Calculations on the etch step (*Si)2(*SiH)SiH + HCl(g) → (*Si)2(*SiH)SiCl + H2(g) (HCl replacing H) on Si(100)-(2×1) passivated with one H per dimer atom (two per dimer) (A = 1.18 nm² per surface cell) with r²SCAN+rVV10 yield a difference in zero-point energy between the transition state and the adsorbed state (TS minus adsorbed) of -0.03 eV, a ZPVE correction to the saddle-point energy relative to isolated reactants of 0.00 eV, a ΔZPE of adsorption before reaction of 0.03 eV and a reaction ZPE change, ΔZPE_rxn (separated products minus separated reactants) of -0.08 eV. Calculations on the reaction O-SiH3* + H2O + H2O → O-SiH2(OH)* + H2 + H2O (co-reactant's ligand exchange; following O-H* + SiH3(NiPr2) → O-SiH3* + HNiPr2; the grafted Si is bonded to one O of the surface) on α-cristobalite SiO2(101) surface with a single-silanol density of 4.9 nm⁻² (lateral cell area of 1.63 nm²) with rev-vdW-DF2//r²SCAN+rVV10 (remark: r2SCAN+rVV10 missed its lab check on barriers; a higher saddle may lie on the way) yield a barrier height referenced to the adsorbed state of 1.27 eV, a transition-state energy relative to the separated reactants of -0.03 eV and a reverse activation energy from the adsorbed products of 1.64 eV. Calculations on HF adsorbed on Al/Ir-terminated IrAl(110) with optB88-vdW//rev-vdW-DF2 (remark: the same calculation in rev-vdW-DF2 missed its lab check) yield an adsorption energy (negative values indicate binding) of -0.29 eV. Calculations on Si on P's site in zinc-blende InP [F-43m] (net spin 1 μB at charge 0 and 0 μB at charge -1) with DFT (r2SCAN) (remark: depends on the cell's size; such values missed their lab check) yield a free-to-bound emission linewidth at 0 K (electron capture in charge state 0) of 0.10 eV. Calculations on the gas-phase dissociative electron attachment e⁻ + Si(tBu)Cl2 → SiCl2 + tBu⁻ with r²SCAN-D4//ωB97X-D3(BJ) (remark: not checked against measurements) yield a thermodynamic threshold energy at 0 K of 1.93 eV. With PBE0-D3(BJ)//ωB97X-D3(BJ), we obtain for electron-impact cracking of GaCl2(NH2) gas to GaCl(NH2)⁺ + Cl + 2e⁻ (remark: not checked against measurements) a thermodynamic threshold energy at 0 K of 11.75 eV. Calculations on an interstitial O2 molecule in amorphous In-Ga-Zn oxide (In:Ga:Zn = 3:1:2) (at a site beside a void where it rests at charge 0 as a triplet O2 molecule, with O bonded to In at 2.64 Å, and O bonded to In at 2.53 Å, In at 2.59 Å) with DD-PBE0 (remark: a learned potential made the glass; not checked against measurements, and a related check on crystals missed; one site in one model) yield a defect correlation energy U_eff of 0.17 eV. With DFT (r2SCAN), we obtain for monoclinic (P21/c) ZrO2 with Ge on 12.5% of the cation sites, the dopants successively filling adjacent cation planes perpendicular to the polar phase's b axis (σ = 0, Zr28Ge4O64 supercell) (remark: not checked against measurements; the monoclinic phase is strongly distorted) a short lattice constant of the pseudocubic cell of 5.099 Å, an intermediate pseudocubic lattice parameter of 5.131 Å and a maximum pseudocubic lattice parameter of 5.376 Å. Calculations on a Ru atom (in O3Ru; bonded to 3 O, and to 2 Ru of the surface) of the adsorbed product of the step RuO4 → RuO3* + O* on adsorbate-free Ru(0001) (0.99 nm⁻² coverage) with r²SCAN on r²SCAN+rVV10 geometries (remark: the product may have lower forms) yield a ground-state Bader charge of Ru of 1.23 e, a Bader charge on Ru in the core-hole state, including the charge of the hole of 0.83 e and a Bader electrons gained by the adsorbate upon core-hole creation (overestimates the charge transfer) of 1.14. Calculations on gaseous AlMe(SiMe3) (name: methyl(trimethylsilyl)aluminium) with PBE0-D3(BJ)//ωB97X-D3(BJ) (remark: not checked against measurements) yield a VIE of 6.50 eV, an adiabatic IP of 5.70 eV, a vertical electron affinity EA_v of 0.52 eV, an adiabatic electron affinity EA_ad of 0.94 eV and a first VDE of the corresponding monoanion of 1.28 eV. Calculations on Al(CH3)(ads) on Ir(111) (lateral cell area: 1.03 nm²) with RPBE//rev-vdW-DF2 (remark: not checked against measurements; at best metastable in rev-vdW-DF2; a forced packing, past saturation) yield an E_f per adsorbate at 12.6 nm⁻² (average, referenced to Al(s), CH4(g) and H2(g)) of 0.59 eV. Calculations on interstitial H in a stack of orthorhombic Hf0.5Zr0.5O2 between TiN(111) electrodes (2.6 Å inside the electrode from interface 1, 6.3×10¹³ per cm²) with DFT (r2SCAN) (remark: one site in one model; far spins add noise; not checked against measurements) yield a defect formation energy for electrons exchanged with the electrode Fermi level, with respect to H2 molecules of 2.09 eV.